Q: What does HSE06 give for Cd3S2Se (R3m)?
A: The calculated bandgap is 1.67 eV.

Task: estimate the HSE06 result for monoclinic Ga2AlB3N2P4 (#8) ((001) plane strained biaxially by +0.75%).
Answer: calculated bandgap 1.06 eV